hydroxylated bixbyite Y2O3(111), with 3.1 bridging OH per nm², surface Y atom (bonded to 5 O, and to Cl of the adsorbate; 1.5 Å below the adsorbate-free surface's top heavy atom; one of 3 alike) beside reacted SiMe3Cl (split into C3H9Si (on O) and Cl (on Y)), coverage 0.52 per nm² by PBEsol ΔSCF on r²SCAN+rVV10 geometries (remark: its lab check passed, but had no case like this; its calibration, in a metal, may not carry over; other products may be lower; less sure for a transition metal in a compound) => EB(Y 3d5/2) (adsorbate-free surface E_vac = 0, calibrated to one experimental line) 160.29 eV